First-principles data

When the reaction [Ni(NO3)2(H2O)4] + NO3⁻ ⇌ [Ni(NO3)3(H2O)3]⁻ + H2O in aqueous solution (ligand, in any protonation state: nitrate) is calculated with ωB97M-V/SMD//B3LYP-D4 with 12 explicit outer waters (remark: this method missed its lab check; the method's mean absolute error on like measurements is 1.8 log units), the binding constant expressed as log10 K at 25 °C is -1.7 and the standard molar Gibbs energy of reaction at 25 °C is 10.0 kJ mol⁻¹.
When the reaction [Ni(H2O)6]²⁺ + H2NSO3⁻ ⇌ [Ni(H2NSO3)(H2O)5]⁺ + H2O in aqueous solution (ligand, in any protonation state: sulfamate) is calculated with LC-ωPBE-D3(BJ)/SMD//B3LYP-D4 with no outer waters (remark: the same calculation in ωB97M-V/SMD missed its lab check; the method's mean absolute error on like measurements is 8.8 log units; a structure keeps a stray imaginary mode), the binding constant expressed as log10 K at 25 °C is 4.7.
When the reaction [Cu(H2O)4]⁺ + C5HF6O2⁻ ⇌ [Cu(C5HF6O2)(H2O)2] + 2 H2O in aqueous solution (ligand, in any protonation state: hexafluoroacetylacetonate) is calculated with ωB97M-V/C-PCM//B3LYP-D4 with no outer waters (remark: the same calculation in ωB97M-V/SMD missed its lab check), the binding constant expressed as log10 K at 25 °C is 5.4.
We ran ωB97M-V/SMD//B3LYP-D4 with no outer waters on the aqueous-phase ligand substitution step [Co(H2O)6]²⁺ + C7H6N2 ⇄ [Co(C7H6N2)(H2O)5]²⁺ + H2O (ligand, in any protonation state: benzimidazole) (remark: this method missed its lab check; the method's mean absolute error on like measurements is 8.1 log units) and found that its binding constant expressed as log10 K at 25 °C is 1.9 and its standard molar Gibbs energy of reaction at 25 °C is -10.8 kJ mol⁻¹.
When the reaction [Cu(H2O)6]²⁺ + Br⁻ ⇌ [CuBr(H2O)4]⁺ + 2 H2O in aqueous solution is calculated with PBE0-D3(BJ)/SMD//B3LYP-D4 with 12 explicit outer waters (remark: the same calculation in ωB97M-V/SMD missed its lab check; the method's mean absolute error on like measurements is 2.2 log units), the binding constant expressed as log10 K at 25 °C is 3.6.
We ran PBE0-D3(BJ)/SMD//B3LYP-D4 with no outer waters on the aqueous-phase ligand exchange [Co(H2O)6]²⁺ + C6H5O7³⁻ → [Co(C6H5O7)(H2O)3]⁻ + 3 H2O (ligand, in any protonation state: citrate) (remark: the same calculation in ωB97M-V/SMD missed its lab check; the method's mean absolute error on like measurements is 8.8 log units) and found that its binding constant expressed as log10 K at 25 °C is 21.6.
When the aqueous equilibrium [Pt(NH3)2(H2O)2]²⁺ + NH3 ⇌ [Pt(NH3)3(H2O)]²⁺ + H2O is calculated with LC-ωPBE-D3(BJ)/SMD//B3LYP-D4 with no outer waters (remark: the same calculation in ωB97M-V/SMD missed its lab check; the method's mean absolute error on like measurements is 8.8 log units), the binding constant expressed as log10 K at 25 °C is 14.5.
When the binding of C4H5NO4²⁻ to [Ga(H2O)6]³⁺ in water to give [Ga(C4H5NO4)(H2O)3]⁺ and 3 H2O (ligand, in any protonation state: iminodiacetate) is calculated with ωB97M-V/SMD//B3LYP-D4 with 12 explicit outer waters (remark: this method missed its lab check; the method's mean absolute error on like measurements is 1.8 log units; a structure keeps a stray imaginary mode), the binding constant expressed as log10 K at 25 °C is 17.9 and the standard molar Gibbs energy of reaction at 25 °C is -102.0 kJ mol⁻¹.